DFT results

Task: estimate the rev-vdW-DF2 result for IF5 adsorbed on bare Cu(111) (coverage 1.14 per nm², intact) (remark: partly dissociated, with a bond stretched by over 18%).
Answer: d_min(I_ads-Cu_surf) 2.49 angstrom